Computed values

[PBEsol on HSE06 geometries] rutile SnO2 in P42/mnm, #136, Ni substituting for Sn, charge -1, spin 3/2, about D2h symmetry (remark: the ground state is unsure): net spin on all the Ni atoms = 1.91 electrons, net spin on all the O atoms = 1.06 electrons, net spin on all the Sn atoms = 0.03 electrons